Calculated properties

one K atom on free-standing monolayer 1H-WSe2 with two neighbouring empty Se columns, at the transition state for passing through; r²SCAN+rVV10; distance from the sheet's mid-plane 0.04 Å; Bader charge of K 0.71 e; Hirshfeld moment of K 0.01 μB; net spin moment 1 μB; shortest K-W distance 2.85 Å; shortest K-Se distance 3.23 Å
missing O atom with F added, near the boundary of amorphous SiO₂ on amorphous InGaZnO₄ (model 2), d_int = 6.6 Å (in a-InGaZnO₄, from interface #1); HISS (remark: one site in one model; shallow levels aren't counted); stable charge across the gap of amorphous InGaZnO4 1 e
bare monoclinic ZrO2(-111), ordered monolayer of the thiol C6H6S (R-SH → RS* + H*, R = phenyl, H* on a surface anion); r²SCAN+rVV10 on rev-vdW-DF2 geometries (remark: not checked against measurements; a small difference, which magnifies errors; at one density or more, protons moved, so the layer isn't quite the equation's product); reaction energy per added molecule (on going from 2.25 to 4.51 per nm², negative if favourable) -0.7 eV
MoOI₂ on Mo(321); r²SCAN+rVV10//rev-vdW-DF2 (remark: the same calculation in rev-vdW-DF2 missed its lab check on binding energies; a bond is so stretched that an adsorbate may be little more than its pieces; some starts fell apart, so it may be short-lived); harmonic free energy of adsorption at 10 Pa (200 °C) -6.33 eV; harmonic free energy of adsorption at 10 Pa (300 °C) -6.03 eV; harmonic free energy of adsorption at 10 Pa (400 °C) -5.73 eV
diamond cubic Si, point defect Scᵢ, charge +1, spin 1, about C3v symmetry, nucleus: Si with 4 Si at 2.31 to 2.44 Å and 1 Sc at 2.55 Å, 2.55 Å from the atom with the most spin; PBEsol on HSE06 geometries (remark: the ground state is unsure; the isotropic part lacks core polarization); isotropic ²⁹Si hyperfine coupling a 3.56 MHz; axial ²⁹Si hyperfine coupling b (A∥ = a + 2b) 0.28 MHz
the aqueous cleavage of the Ge-H bond of Ge(GeH3)2F-H (a cluster model of germanium) by HF, 3 further explicit waters, etchant at 1 mol/L, associative path; ωB97M-V/C-PCM//B3LYP-D4 (remark: this method missed its lab check; ωB97M-V's barriers for Ge and SiGe are far above those from measured etch rates); Gibbs energy barrier at 25 °C (largest rise from the reactants or any minimum reached first) 130.5 kJ/mol; log10 of the Eyring rate per bond in s⁻¹ (25 °C, 1 mol/L of etchant) -10.1
the aqueous equilibrium [SiO2(OH)2]²⁻ + HF ⇌ [SiO2F(OH)]²⁻ + H2O; DLPNO-CCSD(T)/CBS//B3LYP-D4 plus ωB97M-V/SMD solvation with no outer waters (remark: not checked against measurements, and ωB97M-V/SMD's mean absolute error on binding constants is 8.1 log units); log10 of the equilibrium constant at 25 °C 10.2
gas-phase reaction MgCpPh → MgCp + Ph; PBE0-D3(BJ); Mg-C distance to the leaving ligand in the reactant 2.076 Å; total Wiberg-Mayer bond order to the leaving ligand 0.54; relaxed force constant of the bond that breaks 172 N/m; Bader charge on the leaving ligand in the reactant -0.79 e; electronic dissociation energy to unrelaxed fragments 320 kJ/mol
GaN/SiO₂ heterostructure formed on the polar surfaces of GaN, Ga atom (bonded to 3 O at 1.81 to 1.90 Å and 1 N at 2.03 Å; 5.4 Å from the defect's centre; 1.2 Å into the amorphous SiO2 from the interface at the N face (000-1) of GaN) at interstitial H (charge +1; 2.4 Å into the amorphous SiO2 from the interface at the N face (000-1) of GaN) in a stack; r²SCAN ΔSCF on HSE06 geometries (remark: atoms' shifts narrowly missed their lab check; one small model of the interface); core-level Ga 2p binding-energy shift (relative to the same atom without the defect) 0.41 eV
clean TiN(100), MoO2Br2 adsorbed on a full inhibitor layer of butanethiol (bound by BuSH → C4H9S* + ½ H2; 5.6 per nm²), less one molecule per cell,, supercell area of 1.78 nm²; r²SCAN+rVV10 (remark: it binds more strongly between the inhibitors; its electronic state is in doubt; the reference layer relaxed to a lower form); shortest distance from the molecule's Mo to an inhibitor's H 3.09 Å; height of the precursor's Mo above the undisturbed layer's top heavy atom 2.0 Å; net Bader charge of the adsorbed molecule -0.24 e
Ca-doped antipolar orthorhombic Pbca Hf₀.₅Zr₀.₅O₂ with 3.12% Ca on the cation sites and 1.56% charge-compensating O vacancies on the O sites, +2% biaxial strain relative to the polar phase's (001) plane, lowest-energy orientation for this phase, one Zr₁₆Hf₁₅CaO₆₃ SQS cell; r²SCAN+rVV10 (remark: not checked against measurements); energy relative to the polar Pca21 film -27.0 meV per formula unit
the reaction AlHCl* → AlCl* + H* on Al/Ir-terminated IrAl(110); rev-vdW-DF2 (remark: this method puts whole depositions too far uphill; a bond is so stretched that an adsorbate may be little more than its pieces); reaction energy (each species adsorbed separately) -0.14 eV
Σ5 (210)[001] symmetric tilt grain boundary in CsCl-type RuAl; LAK + Landauer transport (remark: the same calculation in r2SCAN missed its lab check on pure metals' clean boundaries); specific resistance 1.94 fΩ m²; mean electron reflection probability 72.1 %; Landauer conductance per area 0.3709 ×10¹⁵ S/m²
(101̄4) MgCl₂ surface, reaction Mg(PEt3)* + 2 Cl* → Mg vacancy + MgCl2(PEt3)(g) at a top Mg atom (originally bonded to 5 Cl), cell area 1.56 nm²; rev-vdW-DF2//r²SCAN+rVV10 (remark: not checked against measurements); desorption energy of the etch product 3.08 eV
B20 RhGe in P2₁3, relaxed using the r2SCAN functional; PBEsol + Boltzmann transport with a constant mean free path (remark: not checked against measurements); transverse orbital magnetoresistance Δρ/ρ (averaged over three axes, with field times mean free path at 100 T nm) 1.6 %; transverse orbital magnetoresistance Δρ/ρ (averaged over three axes, with field times mean free path at 1000 T nm) 100 %; longitudinal orbital magnetoresistance Δρ/ρ (averaged over three axes, with field times mean free path at 100 T nm) 0.35 %; longitudinal orbital magnetoresistance Δρ/ρ (averaged over three axes, with field times mean free path at 1000 T nm) 10 %
P42/nmc-phase Hf₀.₅Zr₀.₅O₂ with 12.5% Y and 6.25% Ge cation substitution, compensated by vacancies on 3.12% of the O sites, zero external stress, random alloy modelled by one Hf₁₃Zr₁₃Y₄Ge₂O₆₂ SQS; DFT-r2SCAN (remark: not checked against measurements); shortest edge of the pseudocubic cell 5.101 Å; middle edge of the pseudocubic cell 5.123 Å; longest edge of the pseudocubic cell 5.178 Å
clean Ru(0001) surface, reaction CCTBA → C12H9Co2O6* + H* (by C-H scission; CCTBA = dicobalt hexacarbonyl tert-butylacetylene), supercell area of 1.01 nm²; optB88-vdW//r²SCAN+rVV10 (remark: not checked against measurements); reaction energy (from the separated reactants to the adsorbed products) -6.31 eV
clean Cu(111) surface, reaction Hf(OtBu)4 → Hf(OtBu)3* + OtBu* (Hf(OtBu)4 = tetrakis(tert-butoxo)hafnium) at a full inhibitor layer of butylphosphonic acid (bound by BuPO3H2 → PC4H10O3* + ½ H2; 5.4 per nm²), 1.48 nm² surface unit cell, gas-phase pressure of 10 Pa; transition-state theory on rev-vdW-DF2//r²SCAN+rVV10 (remark: not checked against measurements; a structure isn't fully relaxed; a surface atom is drawn up, over an unknown barrier; from a constrained structure, not a true saddle; its electronic state is in doubt; the final products' energy is unknown; with estimated vibrations); log10 of the net rate per site in s⁻¹, ignoring competing reactions (150 °C) -47.3; log10 of the net rate per site in s⁻¹, ignoring competing reactions (250 °C) -39.1; log10 of the net rate per site in s⁻¹, ignoring competing reactions (350 °C) -33.5
hexagonal GaN, point defect Gd_Ga; DD-RSH-CAM; distance from the Gd atom to its nearest neighbour, N (charge 0) 2.17 Å; displacement of the Gd atom from the lattice site (charge 0) 0.03 Å
Al₂Y in Fd3̄m, point defect Yᵢ, displacing one Al atom from its lattice site; r²SCAN + dilute-defect thermodynamics (remark: not checked against measurements); effective formation energy at low temperature (stoichiometric crystal) 5.19 eV
amorphous SiO2 with 4.1 OH per nm², aniline adsorbed, 1.45 nm² cell, gas at 10 Pa; transition-state theory on ωB97M-V//r²SCAN+rVV10 (remark: not checked against measurements; one patch of a glass that a learned potential made; the slab has a lower form); log10 of the equilibrium fractional coverage by the intact molecule, ignoring reactions (250 °C) -2.7
N₂ adsorbed on Si-terminated t-MoSi₂(112); rev-vdW-DF2; N-N bond length within the adsorbate 1.10 Å
the gas-phase reaction Cu(Me-amd)2 + H2O → Cu(OH)(Me-amd) + HMe-amd, Me-amd: N,N'-dimethylacetamidinato; PBE0-D3(BJ) (remark: not checked against measurements); reaction enthalpy at 298 K 56.6 kJ/mol; reaction entropy at 298 K and 1 bar 35 J/(mol K)
unsupported (112) thin film of I41/amd anatase TiO₂ with a thickness of 6 metal-atom layers, 1 O replaced by 2 F apiece on each surface per 29 Å² cell; HSE06 on r²SCAN+rVV10 geometries (remark: not checked against measurements; the k-mesh can miss a band edge); electron affinity (from the bulk band edge, mean of both faces) 5.92 eV